Ag4Al3 (Cm), (010) surface, 5.9 Å film by r2SCAN → surface formation energy 1.01 J/m2
Sc2CuGa3 (P3m1), (11-20) surface, 8.4 Å film by PBEsol → surface formation energy 1.64 J/m2